PdAlCrO₆ in P4₂nm, tetragonal; r2SCAN meta-GGA; electron mass (in the ab plane) 0.54 m_e; electron mass (along c) 14 m_e
LaCm₃(PO₄)₄ in Cm, monoclinic; r2SCAN meta-GGA; effective density of valence states at 300 K 2.5e+21 per cm³; distance to the next valence band of its spin 0.00 eV; distance to the valence top of the other spin 0.01 eV
WNi₅Ir₆ in Immm, orthorhombic; HSE06 hybrid DFT; calculated band gap 0.00 eV
SrMgAgZn₂ in Imm2, orthorhombic; r2SCAN meta-GGA; mean Bader basin volume (Sr) 20.2 Å³; mean Bader basin volume (Mg) 8.5 Å³; mean Bader basin volume (Ag) 31.6 Å³; mean Bader basin volume (Zn) 25.8 Å³
SrPdO₃ in C222₁, orthorhombic; r2SCAN meta-GGA; electrons per atom (filled shells, Pd 4d) 7.9; band centre from the valence band top (filled shells, Pd 4d) -3.83 eV; electrons per atom (filled shells, O 2p) 5.0; band centre from the valence band top (filled shells, O 2p) -2.56 eV
SrCuPdF₆ in C2, monoclinic; r2SCAN+U; mean Bader basin volume (Sr) 17.8 Å³; mean Bader basin volume (Cu) 8.7 Å³; mean Bader basin volume (Pd) 15.1 Å³; mean Bader basin volume (F) 15.5 Å³
Cs₂MnW₃O₁₂ in R3̄m, rhombohedral; r2SCAN+U; mean electron effective mass 0.58 m_e
IrPt₂Ga₈ in C2/m, monoclinic, 193Ir Mössbauer spectrum; r2SCAN meta-GGA; isomer shift against Ir metal (Ir) -0.57 mm/s
Pd9ZnIn2 in P4/mmm; r2SCAN meta-GGA; plasma frequency 5.00 eV; rms Fermi velocity 4.21 ×10⁵ m/s; resistivity times mean free path 10.2 ×10⁻¹⁶ Ω m²; lowest plasma frequency 4.88 eV; highest plasma frequency 5.07 eV; resistivity times mean free path along best axis 10.0 ×10⁻¹⁶ Ω m²
Ni₄RhPt₅ in P4/mmm, tetragonal; r2SCAN meta-GGA (remark: metallic, and in good metals electrons carry most of the heat); bulk over shear modulus 2.26; longitudinal sound speed 4.84 km/s; transverse sound speed 2.55 km/s; mean sound speed 2.86 km/s; Debye temperature 358 K; minimum lattice thermal conductivity 0.98 W/(m K)
YTi₃Bi₄ in Fmmm, orthorhombic; r2SCAN meta-GGA; mean Bader basin volume (Y) 17.8 Å³; mean Bader basin volume (Ti) 13.4 Å³; mean Bader basin volume (Bi) 32.7 Å³
Sc₅HfAl₃ in P6₃/mcm, hexagonal; r2SCAN meta-GGA; states at the Fermi level per eV per atom of its element (Sc 3d) 1.16; states at the Fermi level per eV per atom of its element (Hf 5d) 0.85; states at the Fermi level per eV per atom of its element (Al 3p) 0.21
ZrTi₃ in Cmcm, orthorhombic; r2SCAN meta-GGA; resistivity times mean free path along worst axis 15.5 ×10⁻¹⁶ Ω m²
C₁₂H₁₂Cl₂CuN₄O₁₀ in P1̄, triclinic; r2SCAN+rVV10; energy above hull 565 meV/atom; cohesive energy 4.48 eV/atom; density 1.99 g/cm³
Ba3MgPtO6 in R-3c; r2SCAN shifted to the HSE06 gap; refractive index at 589 nm (across c) 2.11; refractive index at 589 nm (along c) 2.17
TiNbP₂ in P3̄m1, trigonal; r2SCAN meta-GGA; colour CIELAB (L*) 76; colour CIELAB (a*) 1; colour CIELAB (b*) 3; colour CIELAB (C*) 3